DFT results

compound & space group & system & method & result \\
\hline
Ru$_{2}$TaSi & P4/mmm & - & DFT-PBEsol & lowest zone-centre optic mode frequency (negative when imaginary) 131.2 cm-1 \\
TiPbTeO$_{6}$ & P312 & - & SevenNet-0 (machine-learned potential) & lowest zone-centre optic mode frequency (negative when imaginary) 58.08 cm-1 \\
V$_{3}$WC$_{4}$ & Amm2 & in the unit cell of WSi$_{3}$C$_{4}$ & DFT (r2SCAN) & lowest zone-centre optic mode frequency (negative when imaginary) 97.53 cm-1 \\
FeGeN$_{2}$ & P6$_{3}$/mmc & - & hybrid DFT (HSE06) & lowest zone-centre optic mode frequency (negative when imaginary) 63.19 cm-1 \\
ScCsTe$_{2}$ & P6$_{3}$/mmc & - & r2SCAN+D3(BJ) & lowest zone-centre optic mode frequency (negative when imaginary) 32.52 cm-1; orientationally averaged electronic relative permittivity ε$_{r}$,∞ 7.038; directionally averaged long-wavelength refractive index 2.653 \\
Bi$_{3}$AgS$_{6}$ & P$\bar{1}$ & -1.6% strain applied along the [010] axis & DFT (r2SCAN) & lowest zone-centre optic mode frequency (negative when imaginary) 31.36 cm-1 \\
Ni$_{5}$Mo & Cmmm & at a pressure of 4 GPa & DFT (r2SCAN) & lowest zone-centre optic mode frequency (negative when imaginary) 173.2 cm-1 \\
ZnAgSrBa & R3m & - & DFT-PBEsol & lowest zone-centre optic mode frequency (negative when imaginary) 55.68 cm-1; phonon-limited basal-plane resistivity at room temperature 29.71 micro-ohm cm; phonon resistivity ρ$_{ph}$ parallel to c at room temperature 38.82 micro-ohm cm; EPC constant λ 0.332; mean free path of electrons at room temperature 6.459 nm \\